Computed values

According to DFT-HSE06, V_O + 2 H near the amorphous SiO₂/amorphous InGaZnO₄ interface, model 2 (3.2 Å into the amorphous InGaZnO4 from interface 1) (remark: one site in one model; a nearby site is lower; a lower state of another sort isn't counted; a lower structure may be missing; the passivant doesn't stay bonded at the defect; binding against interstitial H probably comes from the glass's unlike sites, not an attraction; the defect moves or rebonds away from this site; an unsure charge correction; its depth differs with its charge; not checked against measurements) has a binding energy (positive if bound) relative to 2 separate atoms of interstitial H 5.0 Å into the amorphous InGaZnO4 (Fermi level at mid-gap of amorphous InGaZnO4) of 1.29 eV.